LaSi$_2$ (P6$_3$mc, hexagonal) by HISS+SOC -> electronic density of states near the Fermi level (within about 0.2 eV) 0.417 states/eV per atom
SrGeP2O8 (C2/m), -1% uniaxial strain along [010] by RS-DDH -> computed E$_g$ 8.32 eV
Ta3Ga (Pmmn) by GGA-PBEsol -> electronic density of states near the Fermi level (within about 0.2 eV) 0.799 states/eV per atom
Al3Ga2Sb2As3 (Cm) by HSE -> computed minimum direct band gap 1.717 eV